First-principles data

[one-shot HSE06 on r2SCAN+rVV10 orbitals and geometries] a free-standing (111) film of 5 cation layers cut from polar orthorhombic (Pca21) ZrO2, polar axis c, with 1 NH3 taken up on each face per 46 Å² cell (remark: not checked against measurements): E(parent bulk) − E(monoclinic P21/c bulk) = 62.4 meV per cation
[LDA on r2SCAN+rVV10 geometries] isolated slab with 8 metal-atom layers built from bulk ferroelectric Pca21 HfO2 in the (011) orientation, polar axis [001], H2O-covered surfaces (4 H2O/37 Å² each) (remark: not checked against measurements): E(parent bulk) − E(monoclinic P21/c bulk) = 48.6 meV per cation
[LDA on r2SCAN+rVV10 geometries] isolated slab with 2 metal-atom layers built from bulk ferroelectric Pca21 Hf0.5Zr0.5O2 in the (100) orientation, polar axis: c, ordering: alternate Hf and Zr planes, adsorbates: none, face labels: by as-cut polarization (remark: not checked against measurements): E(parent bulk) − E(monoclinic P21/c bulk) = 43.3 meV per cation